Computed values

* scheelite-type strontium tungsten oxide, substitutional Se impurity at the W site, 1 out of 4: HSE06 hybrid DFT calculated max. energy gap near E_F 6.056 eV, calculated electronic gap between occupied and empty levels 6.056 eV
* trigonal SrMgZn₂Ge₂ (P3̄m1): r2SCAN+SOC (remark: doubtful: it includes the strain energy of another functional's geometry) formation enthalpy -0.38 eV per atom